Simulation summary

B2PN, 2D slab, -3% biaxial strain in its plane by AM05 → lowest zone-center optical phonon frequency (negative if imaginary) -123.7 1/cm
Lu2AgTl in Fm-3m, at 6 GPa by PBEsol → lowest zone-center optical phonon frequency (negative if imaginary) 78.30 1/cm
elemental silicon-III, at 3 GPa by SCC-DFTB (tight binding) → lowest zone-center optical phonon frequency (negative if imaginary) 167.1 1/cm
GaAl2As3 in #119, +2% uniaxial strain along [001], other dimensions held by GFN1-xTB (tight binding) → lowest zone-center optical phonon frequency (negative if imaginary) 60.54 1/cm
ScInN2 in #123, +3.38% shear strain between [100] and [001] by PBEsol → lowest zone-center optical phonon frequency (negative if imaginary) 148.1 1/cm
Si3Ge2Sn in #156, +1% biaxial strain in the (0001) plane by r²SCAN → lowest zone-center optical phonon frequency (negative if imaginary) 59.55 1/cm
wolframite nickel tungsten oxide, +1% uniaxial strain along [100] by PBEsol (remark: not the ground state) → lowest zone-center optical phonon frequency (negative if imaginary) 97.38 1/cm
AlBNP in #156, -2% biaxial strain in the (0001) plane by PBE → lowest zone-center optical phonon frequency (negative if imaginary) 186.0 1/cm
Ti2SiGe in #12, +2% biaxial strain in the (001) plane, other dimensions held by PBEsol → lowest zone-center optical phonon frequency (negative if imaginary) 26.27 1/cm
Sc2GaN3 in #164, on the lattice of Sc2InN3 by PBE → lowest zone-center optical phonon frequency (negative if imaginary) 50.48 1/cm, average high-frequency dielectric constant 10.19
SnSi7 in #215, -1% biaxial strain in the (001) plane by PBE → lowest zone-center optical phonon frequency (negative if imaginary) 93.83 1/cm
CdZnSe2 in #160, +4.5% biaxial strain in the (0001) plane, other dimensions held by PBEsol → lowest zone-center optical phonon frequency (negative if imaginary) 45.93 1/cm